DFT results

At the HSE06 hybrid DFT level, trigonal Ac2SiF2 (No. 164) shows a calculated band gap of 0.73 eV.